the gas-phase dissociation MoF → Mo + F | B2GP-PLYP-D3(BJ)//ωB97X-D3(BJ) (remark: not checked against measurements) | bond dissociation energy at 0 K: 4.83 eV
a-Si$_3$N$_4$ surface at coverages of 4.3 nm⁻² for NH$_2$ and 4.3 nm⁻² for NH, N atom (bonded to 2 C and Zr; one of 3 alike) of intact adsorbed Zr(NMe2)4, 0.86 nm⁻² coverage | r2SCAN ΔSCF on r2SCAN+rVV10 geometries (remark: its lab check passed, but had no case like this; one small patch, and a learned potential made the glass; the surface is metastable, as it has a lower form; partly dissociated, with a bond stretched by over 18%; a bond of the surface opens) | N 1s XPS binding energy referred to the vacuum level of the surface before adsorption and calibrated to a single measured peak: 402.21 eV | N 1s core-level shift with respect to the substrate line: 1.19 eV | N 1s XPS shift due to initial-state effects, measured from the substrate's own peak: 0.98 eV | N 1s core-level shift from the substrate line (final-state part only): 0.21 eV
reduced-density amorphous InGaZnO$_4$ (ρ = 5.53 g cm⁻³), O atom (bonded to 2 In and 1 Zn; 2.79 Å from the defect) at interstitial H (charge -1; as H on metal; nearest metals Ga at 1.7 Å, Zn at 1.8 Å, Zn at 2.1 Å, Zn at 3.3 Å and Ga at 3.7 Å) | r²SCAN (remark: such values missed their lab check; a learned potential made the glass; usually not the lowest form at this charge; includes a lasting rearrangement of the glass) | ¹⁷O QCC (C_Q): 4.93 MHz | EFG asymmetry parameter η: 0.26
C on Se's site in free-standing monolayer 1T-SnSe2 | r2SCAN+rVV10 (remark: depends on the cell's size; the same atoms are lower as another defect; such values missed their lab check) | (0/-1) acceptor level above the valence band: 1.17 eV | (0/-1) acceptor level below the conduction band: -0.07 eV | defect level ε(0/-1) with respect to the vacuum level: -5.16 eV
In-Ga-O in the amorphous phase (In:Ga at. ratio 3:1), O atom (bonded to 2 In and 1 Ga; 3.45 Å from the defect) at an O vacancy (charge 0; the missing O was bonded to 2 In and 1 Ga; nearest metals Ga at 1.6 Å, In at 2.0 Å, In at 2.2 Å, Ga at 3.0 Å and In at 3.5 Å) | HSE06 on r2SCAN geometries (remark: such values missed their lab check; a learned potential made the glass) | ¹⁷O QCC (C_Q): 6.36 MHz
solution-phase reaction NH$_3$ + SiH$_2$(GeH$_3$)$_2$ → SiH$_2$(NH$_2$)(GeH$_3$) + GeH$_4$ (solvent: water), purely implicit solvation in pure water, undissociated molecules at 1 M | r2SCAN-D4/SMD//B3LYP-D4 (remark: checked against only a few measurements) | ΔG at 25 °C: -14.9 kJ mol⁻¹
bare Ru(0001) substrate, ordered monolayer of the amine C4H11N (R-NH2 → RNH2*, R = butyl), coverage 3.97 molecules nm⁻², 1 per surface cell | rev-vdW-DF2 (remark: not checked against measurements) | energy change per molecule on reaction of the gas with the uncoated surface (negative if energy is released): -1.35 eV | monolayer formation energy per unit area from the uncoated surface and the gas (negative if favourable): -5.4 eV/nm² | bare-substrate work function: 5.36 eV
gaseous [La(OiPr)3]2 | PBE0-D3(BJ) | dipole moment: 0.12 D | HOMO energy level: -6.95 eV | calculated HOMO/LUMO gap, ΔE$_H$-L: 6.32 eV | zero-point correction: 1531.5 kJ mol⁻¹ | standard molar entropy at 298 K: 1014 J/(mol K) | strongest infrared absorption peak, harmonic wavenumber: 1191 cm⁻¹
the reaction MoCp2* → Mo(Cp)* + (Cp)* on Mo/N-terminated β-Mo2N(001) | harmonic transition-state theory on r2SCAN+rVV10//rev-vdW-DF2 (remark: the same calculation in rev-vdW-DF2 missed its lab check on barriers) | log10 of the forward rate coefficient in s⁻¹ at 200 °C: 8.2 | log10 of the forward rate coefficient in s⁻¹ at 300 °C: 9.3 | log10 of the forward rate coefficient in s⁻¹ at 400 °C: 10.1 | log10 of the reverse rate constant in s⁻¹ at 300 °C, per site at unit coverages: 9.0
zinc-blende SiGe (F-43m), P on Si's site next to a vacancy of Si, an ordered alloy, charge 0, spin 1/2, about C1 symmetry, nucleus: P with 4 Ge at 2.38 to 2.44 Å, part of the defect, 4.58 Å from the atom with the most spin | r2SCAN on HSE06 geometries (remark: the ground state is unsure) | integrated spin magnetization in the atom's Voronoi volume: 0.003 electrons
hafnium dioxide (Pca2$_1$, no. 29), N dopant on an O site, substitutional site 4a, first coordination shell 3 × Hf and 1 × O, average site-to-neighbour distance 2.21 Å | HSE06 (remark: a further charge may be stable; a charge may not be stable; the carriers may be the host's own; not checked against measurements) | highest thermodynamically stable charge state: 5 e
reaction CH* → C* + H* on Si-terminated TaSi$_2$(10-12) | rev-vdW-DF2 (remark: not checked against measurements; the surface itself rearranges) | reaction energy E$_{rxn}$, non-interacting separate adsorbates: 0.79 eV
one Cu atom replacing one Si atom 0.4 Å under the Si-terminated (10-12) face of NbSi$_2$ | rev-vdW-DF2 | height of the copper atom over the uppermost atoms of the pristine surface: -0.33 Å | Cu displacement from the ideal lattice site: 0.14 Å | nearest-neighbor Cu–Si distance: 2.50 Å | nearest-neighbor Cu–Nb distance: 2.67 Å | net Bader charge of Cu: -0.29 e | maximum host-atom displacement Δr$_{max}$: 0.07 Å
atomistic model 4 of SiO$_2$ on the (001) surface of silicon, O atom (bonded to 2 Si at 1.63 to 1.66 Å with an angle of 133°; 1.2 Å into the Si from the interface) in a stack | r2SCAN ΔSCF on HSE06 geometries (remark: atoms' shifts narrowly missed their lab check; one small model of the interface; includes this model's interface dipole) | O 1s CLS vs. mean BE inside a-SiO$_2$: -1.32 eV
antipolar orthorhombic (Pbca) HfO2 with Ce on 12.5% of the cation sites, with the dopants filling adjacent cation planes in turn, normal to the polar phase's a axis, stress-free, Hf28Ce4O64 cell | r2SCAN+rVV10 | average Bader charge per Ce atom: 2.41 e | average Bader charge per Hf atom: 2.73 e | average Bader charge per O atom: -1.34 e
ZrO$_2$ in the tetragonal P42/nmc phase with 12.5% indium and 12.5% tantalum substitution on the cation sublattice, fully relaxed Zr$_{24}$In$_4$Ta$_4$O$_{64}$ supercell, one special quasi-random structure | r2SCAN+rVV10 (remark: this method missed its lab check) | energy referenced to the polar Pca21 structure: 27.9 meV per formula unit
amorphous SiO$_2$ with 4.1 OH/nm², reaction O-[C6H15Si]* + Ru(EtCp)2 → O-Ru(EtCp)* + [C6H15Si]EtCp (Ru(EtCp)2 = bis(ethylcyclopentadienyl)ruthenium) at a full inhibitor layer of butyl(dimethylamino)dimethylsilane (bound by SiMe2(nBu)(NMe2) + H* → SiC6H15* + C2H7N; 2.1 per nm²), slab cell with a surface area of 1.45 nm² | optB88-vdW//r2SCAN+rVV10 (remark: not checked against measurements; from a constrained structure, not a true saddle; one patch of a glass that a learned potential made; the slab has a lower form) | transition-state energy referenced to the reactants at infinite separation: 3.20 eV | reaction barrier from the adsorbed state: 4.18 eV
gas-phase dissociation Nb(NtBu)(NEt2)2⁺ (rearranged) → Nb(NtBu)(NEt2)⁺ (rearranged) + NEt2 | ωB97M-V//ωB97X-D3(BJ) (remark: not checked against measurements) | dissociation energy D_0: 3.70 eV
zincblende aluminium phosphide (F-43m, no. 216), Zr dopant on an Al site, q = +1, defect density 1×10²⁰ cm⁻³, without phonon-carrier scattering | PBEsol (partly with r2SCAN force constants) + T-matrix and Boltzmann transport (remark: the same calculation in r2SCAN missed its lab check on dopants that give free carriers; the defect's scattering is probably a little low; from a small supercell, whose images affect the defect strongly) | avg. phonon-defect relaxation rate 1/τ$_{def}$ (f = 1 THz): 0.79 ns⁻¹ | avg. phonon-defect relaxation rate 1/τ$_{def}$ (f = 1.5 THz): 7.3 ns⁻¹ | avg. phonon-defect relaxation rate 1/τ$_{def}$ (f = 2 THz): 120 ns⁻¹ | avg. phonon-defect relaxation rate 1/τ$_{def}$ (f = 3 THz): 120 ns⁻¹ | avg. phonon-defect relaxation rate 1/τ$_{def}$ (f = 4 THz): 91 ns⁻¹ | avg. phonon-defect relaxation rate 1/τ$_{def}$ (f = 6 THz): 60 ns⁻¹
Ir(111)/Mo(110)/Ir(111) heterostructure (fcc/bcc/fcc, 4 atomic planes of Mo), stack listed bottom to top, 15:14:15 surface unit cells, maximum strain 1.4%, twist between close-packed rows of successive crystals 11° then 11°, leads aligned | r²SCAN (remark: an idealized interface) | interlayer spacing at the bottom Ir/Mo interface: 2.29 Å | smallest nearest-neighbour Ir–Mo separation between the lower iridium crystal and the molybdenum: 2.49 Å
hydrogenated amorphous carbon (a-C:H) with 36% H (modelled as C96H54), one Cl2 molecule | r2SCAN+rVV10 (remark: not checked against measurements; the glass is a bond-switching model; for the intact gas, which may also react with the glass) | E$_{sol}$ (most stable site, vs. free gas, < 0 if bound, median of 5 cells): 1.57 eV | incorporation energy with zero-point correction at the most stable site (from the free gas, negative if exothermic, median over 5 cells): 1.62 eV
a-Ga$_2$O$_3$, O atom (neighbours Ga at 1.85 Å (which has 4 O), Ga at 1.89 Å (5 O), Ga at 1.91 Å (3 O); 3.06 Å from the defect) at an O vacancy (charge +1; the missing O was bonded to 3 Ga; nearest metals Ga at 1.8 Å, Ga at 2.1 Å, Ga at 3.0 Å, Ga at 3.2 Å and Ga at 3.3 Å) | LAK on r2SCAN geometries (remark: not checked against measurements; a learned potential made the glass; this form is never the stable one in HSE06) | isotropic ¹⁷O hyperfine constant a$_{iso}$: -67.4 MHz | principal value of A(¹⁷O) with the smallest magnitude: -53.7 MHz | principal value of A(¹⁷O) with the second-largest magnitude: -54.0 MHz | largest-magnitude principal value of the ¹⁷O hyperfine tensor: -94.5 MHz
polar orthorhombic (Pca21) ZrO2 with S on 3.12% of the anion sites, 0 GPa, relaxed Zr$_{32}$O$_{62}$S$_2$ supercell, single domain, 1-axis on the long axis, 3-axis on the polarization vector as defined from cubic fluorite | r2SCAN+rVV10 (remark: not checked against measurements) | stiffness matrix element C44: 73 GPa | stiffness matrix element C55: 90 GPa | stiffness matrix element C66: 123 GPa
rhombohedral molybdenum(IV) sulfide, F interstitial defect, Δμ$_i$ = 0 for all elements, relative to the elemental phases | HSE06 (remark: a lower state may be missing; not checked against measurements) | energy of defect formation with the Fermi level at the gap centre: -0.22 eV | defect charge state q (E$_F$ at midgap): -1 e | defect formation energy of the +1 charge state for E$_F$ at the valence band edge: -0.26 eV | defect formation energy of the -1 charge state for E$_F$ at the valence band edge: 0.45 eV
isolated Cd atom on defective free-standing ML 1H-WSe$_2$ (one V_Se, upper Se sublayer), adsorption site on approach from below | r2SCAN+rVV10 | net Bader charge of Cd: 0.06 e | Hirshfeld spin population of Cd, N↑ − N↓: 0.00 Bohr magnetons | M$_{tot}$: 0 Bohr magnetons | d$_{min}$(Cd–Se): 3.54 Å
amorphous indium gallium zinc oxide with an atomic ratio of In:Ga:Zn = 1:1:4, In atom (neighbours O at 2.07, 2.13, 2.17, 2.26, 2.34 and 2.35 Å; nearest metal Ga at 2.96 Å; 4.66 Å from the defect) at an O vacancy (charge +1; the missing O was bonded to 4 Zn; nearest metals Zn at 1.8 Å, Zn at 1.9 Å, Zn at 2.0 Å, Zn at 3.0 Å and Zn at 3.3 Å) | LAK on r2SCAN geometries (remark: not checked against measurements; a learned potential made the glass; it may ionize in a larger cell; the isotropic part lacks core polarization; this form is never the stable one in HSE06) | a$_{iso}$(¹¹⁵In): 116 MHz | principal hyperfine parameter A$_{ii}$ of ¹¹⁵In (smallest in magnitude): 115 MHz | intermediate-magnitude principal value of the ¹¹⁵In hyperfine tensor: 115 MHz | principal hyperfine parameter A$_{ii}$ of ¹¹⁵In (largest in magnitude): 119 MHz
thermal AB-cycle ALD of NiSi (A = Ni(CH$_2$CHCH$_2$)$_2$, B = Si$_3$H$_8$) on Ni/Si-terminated NiSi(111), doses: 10 Pa for 2 s then 100 Pa for 10 s, with 5 s purges | a mean-field microkinetic model on rev-vdW-DF2 (worse than guessing on published processes) (remark: this model missed its lab check; growth from the precursor alone may be false; the model has no sink for the precursor's carbon, so any that stays limits growth; no growth of NiSi, with solid C favoured; that may be false, as this functional puts deposition too far uphill) | net areal density of Ni atoms added per cycle at 200 °C: 0.044 atoms/nm² | net areal density of Si atoms added per cycle at 200 °C: 0.044 atoms/nm²
gas-phase reaction ZrCp2(OtBu)2 → ZrCp2(OtBu) + OtBu | a collision-limit estimate on ωB97M-V//PBE0-D3(BJ) (remark: not checked against measurements) | log₁₀ of the upper-bound high-pressure-limit rate coefficient in s⁻¹ at 200 °C: -23.4 | log₁₀ of the upper-bound high-pressure-limit rate coefficient in s⁻¹ at 300 °C: -15.7 | log₁₀ of the upper-bound high-pressure-limit rate coefficient in s⁻¹ at 400 °C: -10.2
the gas-phase dissociation SiH3(NiPr2) → SiH2(NiPr2) + H | PBE0-D3(BJ)//ωB97X-D3(BJ) (remark: not checked against measurements) | bond dissociation energy at 0 K: 3.55 eV
ZrO$_2$ (Pca2₁) doped with Ce at 6.25% of the cation sublattice, (111) thin film under -2% epitaxial strain, equal biaxial, one Zr$_{30}$Ce$_2$O$_{64}$ SQS supercell, single-domain, Cartesian 1 along the longest lattice vector of the polar cell, 3 along +P with fluorite as the zero of polarization | r2SCAN+rVV10 (remark: not checked against measurements) | stiffness matrix element C44: 87 GPa | stiffness matrix element C55: 92 GPa | stiffness matrix element C66: 127 GPa
S-doped GaN (P63mc, 2.78% of N sites substituted, 1.2×10²¹ cm⁻³), periodic neutral impurities, r2SCAN lattice of the undoped host, spin-orbit coupling neglected | LAK on r2SCAN geometries (remark: not checked against measurements) | change in VBM energy due to doping, with the host atom cores as reference: -0.042 eV | fraction of spectral weight preserved at the valence band edge: 98 % | VBM weight on S: 1.3 % | doping-induced conduction band edge shift (aligned at the host cores): -0.016 eV | spectral weight P$_{Km}$(k) of the conduction band edge state: 98 % | S contribution to the conduction band minimum: 0.9 %
gaseous tris(dimethylamino)silane (SiH(NMe2)3), Si atom (bonded to H and 3 N), gas phase, single molecule | RPBE ΔSCF on r2SCAN+rVV10 geometries | vacuum-referenced Si 2p3/2 core-level binding energy calibrated against one experimental peak: 106.06 eV | Si 2p3/2 CLS relative to Si coordinated to 4 H in an isolated SiH$_4$ molecule: -1.04 eV